First-principles data

Within HSE06@PBE, the (110) zincblende aluminum nitride surface (6.2 Å film) is found to have an ionization potential of 6.70 eV. In the lab, AlN (P63mc) shows an ionisation energy of 9.5 eV (air-exposed epitaxial film, unchanged after sputter and anneal, synchrotron ARUPS). Within PBE, a (10-10) film of CdTe (about 12 Å thick) is found to have an ionization potential of 5.32 eV.